{"formula": "the reaction PO* → O* + P* on Si-terminated Mo3Si(110)", "xc": "rev-vdW-DF2", "remark": "this method missed its lab check; the saddle has no imaginary mode on a rigid slab", "activation energy (Ea) relative to the adsorbed reactant state [eV]": 0.18}
{"formula": "orthorhombic (Pca2_1) Hf0.5Zr0.5O2(001) ferroelectric capacitor with Ir(110) electrodes at zero bias", "case": "8 cation planes thick, ordered alloy, fcc Ir strained to fit the film, abrupt single-domain model, polarization counted from cubic fluorite, polarized from bottom to top, with one O vacancy in the outermost layer at the bottom interface, one per 79 Å², neutral cell", "xc": "RPBE on r²SCAN+rVV10 geometries", "remark": "not checked against measurements", "uncorrected E_vac relative to O2 at 0 K [eV]": 2.61}
{"formula": "aqueous etch step in which HF breaks the Si-N bond of Si(OH)2-NH in silicon nitride modeled as the ring cluster Si(OH)2NH(SiH2NH)3", "case": "3 further explicit waters, etchant at 1 mol/L, associative path", "xc": "PBE0-D3(BJ)/SMD//B3LYP-D4", "remark": "this method missed its lab check", "Gibbs free energy of the reactant complex relative to the separated reactants at 25 °C [kJ mol⁻¹]": 22.3, "free energy of the Si–F bond-forming transition state TS1 relative to the isolated reactants at 25 °C [kJ mol⁻¹]": 50.1, "Gibbs free energy at 25 °C of adduct intermediate Int1 referenced to the infinitely separated reactants [kJ mol⁻¹]": 8.1, "ΔG(IM2) relative to isolated reactants (adduct, T = 25 °C) [kJ mol⁻¹]": 5.8, "ΔG_TS2 relative to the free reactants (Si-N breaking, T = 25 °C) [kJ mol⁻¹]": 16.1, "Gibbs free energy of the product complex relative to the separated reactants at 25 °C [kJ mol⁻¹]": -34.1}
{"formula": "gaseous SnBr2", "case": "name: tin dibromide", "xc": "ωB97X-D3(BJ)", "Hirshfeld atomic charge of Sn [e]": 0.43, "Hirshfeld (stockholder) charge of each Br atom [e]": -0.21}
{"formula": "methyl-functionalized amorphous SiO2 (model of SiOCH) with 2.8 Si-CH3/nm² and 1.4 OH/nm²", "case": "reaction C4H10O3P* + H2 → BuPO3H2 + H* at a full inhibitor layer of butylphosphonic acid (bound by BuPO3H2 + OH* → PC4H10O3* + H2O; 0.7 per nm²), 1.45 nm² cell", "xc": "r²SCAN+rVV10", "remark": "one patch of a glass that a learned potential made; the slab may have a lower form", "H-Si distance of the bond formed in the reaction, in the product geometry [Å]": 1.47}
{"formula": "gas-phase reaction SiH3F → SiHF + H2", "xc": "PBE0-D3(BJ)", "magnitude of the imaginary frequency at the transition state [1/cm]": 1202, "shortest Si-H distance in the transition state (breaking bond) [Å]": 1.508, "longest Si-H distance in the transition state (breaking bond) [Å]": 1.674, "dTS(H–H) of the forming bond [Å]": 1.248}
{"formula": "gas-phase reaction ZnMe(O2CH) → ZnHMe + CO2", "xc": "ωB97M-V//PBE0-D3(BJ)", "remark": "not checked against measurements", "reaction enthalpy change, ΔH_rxn (298 K) [kJ mol⁻¹]": 72.0, "Gibbs energy change on reaction at 298 K and 1 bar [kJ mol⁻¹]": 36, "Gibbs energy change on reaction at 500 K and 1 bar [kJ mol⁻¹]": 9, "Gibbs energy change on reaction at 700 K and 1 bar [kJ mol⁻¹]": -19}
{"formula": "cleavage of free Se(NH2)2⁺ into Se(NH2) and NH2 with the charge remaining on Se(NH2)", "xc": "ωB97M-V//ωB97X-D3(BJ)", "remark": "not checked against measurements; spin-contaminated", "energy of dissociation at 0 K [eV]": 2.82}
{"formula": "perovskite polymorph of SrTiO3", "case": "(111) film at -2% biaxial strain, space group P-1, pseudocubic axes a ≤ b ≤ c", "xc": "PBEsol on r²SCAN+rVV10 geometries", "remark": "not checked against measurements", "mean Born effective charge Z*aa of Sr [e]": 2.52, "mean Sr BEC along b [e]": 2.54, "mean cc component of the Born effective charge tensor of Sr [e]": 2.56, "mean Born effective charge Z*aa of Ti [e]": 7.26, "mean Ti BEC along b [e]": 7.27, "mean cc component of the Born effective charge tensor of Ti [e]": 7.26}
{"formula": "amorphous In-Ga-Zn-O (In:Ga:Zn = 5:1:3)", "case": "O atom (bonded to 2 In, 1 Ga and 1 Zn; 3.47 Å from the defect) at an O vacancy holding one H (charge -1; as H on metal; the missing O was bonded to 2 In, 1 Ga and 1 Zn; nearest metals Ga at 2.0 Å, In at 2.2 Å, In at 2.2 Å, Zn at 2.3 Å and In at 3.4 Å)", "xc": "HSE06 on r²SCAN geometries", "remark": "such values missed their lab check; a learned potential made the glass; it may ionize in a larger cell; metals trap two of the electrons, and in HSE06 such forms are almost never as stable as charge +1", "¹⁷O QCC (C_Q) [MHz]": 3.60}
{"formula": "hydroxyl-covered MgO(111) bearing 13.1 bridge-bonded OH per nm²", "xc": "r²SCAN ΔSCF on r²SCAN+rVV10 geometries", "BE(O 1s) relative to E_vac for interior atoms ~3 Å beneath the surface (single-line experimental calibration) [eV]": 532.23}
{"formula": "an adlayer of Me-amd on Al/Rh-terminated RhAl(110)", "case": "1.77 nm² cell, Me-amd: N,N'-dimethylacetamidinate", "xc": "optB88-vdW//rev-vdW-DF2", "remark": "not checked against measurements; a forced packing, past saturation", "ΔEf per adsorbate at θ = 4.5 nm⁻² (ref. CH4(g), NH3(g), H2(g)) [eV]": 4.06}
{"formula": "amorphous In-Ga-Zn oxide (In:Ga:Zn = 1:3:6)", "case": "metal with a share of the trapped electrons at an O vacancy (charge 0)", "xc": "r²SCAN", "remark": "such values missed their lab check; a learned potential made the glass; some sites include a lasting rearrangement of the glass", "average absolute value of e²qQ/h (C_Q) for ⁶⁷Zn at 8 such sites occupied by zinc [MHz]": 19.0, "8-site minimum of the magnitude of C_Q = eQV_zz/h for Zn-67 where the atom in question is Zn [MHz]": 12.9, "max abs(C_Q) of ⁶⁷Zn over 8 sites where the atom is Zn [MHz]": 27.5, "1σ spread in the magnitude of C_Q(⁶⁷Zn) across 8 Zn sites [MHz]": 5.2}
{"formula": "hydroxylated α-Al2O3(0001), with 15.3 bridging OH per nm²", "case": "band of the O-H stretch of weakly hydrogen-bonded OH bonded to two Al (3 modes per cell) at the reacting site before the step O-H* + O-HfCl3* → (O)2HfCl2* + HCl (earlier: HfCl4 binds at O-H and loses Cl as HCl), 1.4 nm² cell", "xc": "rev-vdW-DF2", "remark": "not checked against measurements", "IIR per cell (E ⊥ surface) [km/mol]": 240}
{"formula": "rutile SnO2", "case": "Sn-site vacancy, charge -3, spin 1/2, about C1 symmetry, nucleus: O with 3 Sn at 2.07 to 2.08 Å, 2.61 Å from the atom with the most spin", "xc": "DD-PBE0 on HSE06 geometries", "a_iso(¹⁷O) [MHz]": -13.2, "¹⁷O anisotropic hfi parameter (A∥ − a)/2 [MHz]": -12.2, "¹⁷O quadrupolar coupling constant CQ [MHz]": 5.76, "Voronoi spin population of the atom [electrons]": 0.065}
{"formula": "amorphous Al2SiO5", "case": "reaction Si-O + H2O → Si-OH + H-O of one molecule with one Si-O bond, at one 1.61 Å bond picked for a low product, with the attacked Si bonded to 4 O, and the leaving O to 1 Si and 1 Al at an angle of 113° to the bond, at the transition state", "xc": "r²SCAN+rVV10", "remark": "a learned potential made the glass; other bonds change too; the highest of 2 saddles; a higher saddle may lie on the way", "imaginary normal-mode frequency with the remainder of the glass matrix immobilized [1/cm]": 835, "distance between the attacked Si and the leaving O [Å]": 1.73, "separation between the Si under attack and the incoming molecule's O [Å]": 1.94, "distance of the transferred hydrogen atom from the molecule's oxygen atom [Å]": 1.22, "distance d(O–H) between the leaving and transferred atoms [Å]": 1.19}